Crystal & Space group & Theory & Formation energy [eV per atom] \\
\hline
monoclinic Ca$_{2}$YPtO$_{6}$ & P2$_{1}$/c & r²SCAN & -2.48 \\
trigonal LiCeSnBr$_{6}$ & P$\bar{3}$1c & r²SCAN+U & -1.62 \\
WP3O9 & Cc & r²SCAN+U & -2.28 \\
tetragonal TaMn$_{2}$Fe$_{5}$ & I4/mmm & r²SCAN & 0.07 \\
cubic Rb$_{4}$SrPu$_{3}$O$_{12}$ & Im$\bar{3}$m & r²SCAN & -2.64 \\
tetragonal SrRh$_{2}$Sn$_{2}$ & P4/nmm & r²SCAN & -0.68 \\
tetragonal TiNiRh$_{4}$Zn$_{2}$ & P4/mmm & r²SCAN & -0.54 \\
Li3Bi2PuS6 & C2/m & r²SCAN & -1.20 \\
tetragonal Sr$_{3}$In$_{2}$O$_{5}$F$_{2}$ & I4/mmm & r²SCAN & -2.76 \\
hexagonal SrScSi$_{4}$N$_{7}$ & P6$_{3}$mc & r²SCAN & -1.51 \\
monoclinic Cs$_{3}$LaF$_{6}$ & C2/m & r²SCAN & -3.51 \\
UAc₂RbS₆ & #146 & r²SCAN+rVV10 & -2.01 \\
(NH4)2TiF5 & Pnma & r²SCAN+U+rVV10 & -1.66 \\
monoclinic HfTi$_{2}$Ni$_{2}$Pd$_{2}$As$_{4}$ & Pm & r²SCAN & -0.78 \\
CaAg5Ga7 & Imm2 & r²SCAN & -0.10 \\
Zr5AlPb2 & I4/mcm & r²SCAN & -0.44 \\
orthorhombic La$_{2}$RhGe$_{3}$ & Fmmm & r²SCAN & -0.97 \\
BaGe2F6 & C2/c & r²SCAN & -2.94 \\
tetragonal NbPt$_{4}$Be$_{3}$ & P4/mmm & r²SCAN & -0.79 \\
trigonal RbGaThBr$_{6}$ & P$\bar{3}$1c & r²SCAN+rVV10 & -1.63 \\
hexagonal Y$_{3}$Mg$_{3}$AgGa$_{2}$ & P$\bar{6}$2m & r²SCAN & -0.52 \\
hexagonal MnV$_{3}$Se$_{8}$ & P6$_{3}$mc & r²SCAN & -0.75 \\
hexagonal Ag$_{2}$InGa$_{2}$ & P6$_{3}$/mmc & r²SCAN & 0.04 \\
monoclinic Cu$_{2}$Ga$_{3}$ & C2/c & r²SCAN & -0.05 \\